DFT results

MACE-MPA-0 (machine-learned potential) predicts that a 2D form of S4SnZr (isotropic in-plane strain of -0.5%) has an E_strain of 0.567 meV atom⁻¹ and an average in-plane stress σ2D (+ tensile, − compressive) of -0.463 N/m.